Simulation summary

Crystal & Symmetry & Functional & Result \\
\hline
Ni2Au & P-3 & r2SCAN meta-GGA & formation energy 0.09 eV/atom \\
Be2MgS3 & Cc, No. 9 & r2SCAN meta-GGA & volume 16.9 Å³/atom \\
InHfPSe6 & P21/m & r2SCAN+rVV10 & theoretical least direct gap 0.43 eV \\
Cd3RuSn & R-3m, No. 166 & r2SCAN+rVV10 & volume 23.5 Å³/atom \\